Computed values

kesterite Cu2MgSnSe4, electron transport by r2SCAN + spin-orbit coupling (remark: The undoped crystal's own electrons and holes change the coefficient by 10 μV/K or more up to 10¹⁸ per cm³ at 600 K and up to 10¹⁹ at 900 K, and the second set's often at heavier doping and lower temperature too. Those values hang on the gap, and on giving electrons and holes the same relaxation time. r2SCAN usually makes a gap too narrow. HSE06 gives these bands a gap of 0.93 eV) => S (900 K, doping 1e+18 cm⁻³) -133 uV/K, S (900 K, doping 1e+19 cm⁻³) -173 uV/K, S (900 K, doping 1e+20 cm⁻³) -156 uV/K